First-principles data

Within r2SCAN, Fe2Ni9Cu (space group P4/mmm) is found to have a largest atomic magnetic moment of 3.15 μB, a spontaneous magnetization of 1.11 T, a magnitude of the spin polarisation of the Fermi-level density of states of 55 % and an energy of the lowest non-ferromagnetic order relative to the ferromagnetic state of 13 meV per magnetic atom. Co3Se4 (space group C2/m) was studied in r2SCAN+rVV10, where its largest atomic magnetic moment equals 2.04 μB, its spontaneous magnetization equals 0.00 T, its magnitude of the spin polarisation of the Fermi-level density of states equals 0.00 % and its energy of the lowest non-ferromagnetic order relative to the ferromagnetic state equals -63 meV per magnetic atom. NbErSi (space group P4/nmm) was studied in r2SCAN (remark: 4f moments left out), where its largest atomic magnetic moment equals 0.19 μB, its spontaneous magnetization equals 0.12 T and its magnitude of the spin polarisation of the Fermi-level density of states equals 26 %. β-VTeO4 was studied in r2SCAN+U (remark: the magnetic order is undecided), where its largest atomic magnetic moment equals 0.70 μB, its spontaneous magnetization equals 0.14 T and its energy of the lowest non-ferromagnetic order relative to the ferromagnetic state equals 0.0 meV per magnetic atom. AlAuTi (space group P6_3/mmc) was studied in r2SCAN, where its largest atomic magnetic moment equals 0.81 μB, its spontaneous magnetization equals 0.00 T, its magnitude of the spin polarisation of the Fermi-level density of states equals 0.00 % and its energy of the lowest non-ferromagnetic order relative to the ferromagnetic state equals -13 meV per magnetic atom. V3CaO6 (space group P4_2/nmc) was studied in r2SCAN+U, where its largest atomic magnetic moment equals 1.60 μB, its spontaneous magnetization equals 0.56 T, its magnitude of the spin polarisation of the Fermi-level density of states equals 100 % and its energy of the lowest non-ferromagnetic order relative to the ferromagnetic state equals 11 meV per magnetic atom. VTaO4 (space group I4_1md) was studied in r2SCAN+U, where its largest atomic magnetic moment equals 1.54 μB, its spontaneous magnetization equals 0.35 T and its energy of the lowest non-ferromagnetic order relative to the ferromagnetic state equals 6 meV per magnetic atom. Within r2SCAN, Mn2Co3Si (space group P63/mmc) is found to have a largest atomic magnetic moment of 3.73 μB, a spontaneous magnetization of 1.99 T, a magnitude of the spin polarisation of the Fermi-level density of states of 48 % and an energy of the lowest non-ferromagnetic order relative to the ferromagnetic state of 53 meV per magnetic atom.